Simulation summary

Compound & Symmetry & Theory & Remark & Excess of the minimum direct energy gap over E$_{g}$ (DFT, TASK functional) [eV] \\
\hline
orthorhombic MgTb$_{2}$S$_{4}$ & Pca2$_{1}$, #29 & TASK & 4f levels left out & 0.00 \\
orthorhombic SnCa$_{2}$S$_{4}$ & Cmcm, #63 & TASK & - & 0.06 \\
rhombohedral CaGeO$_{3}$ & R$\bar{3}$c, #167 & TASK & - & 0.13 \\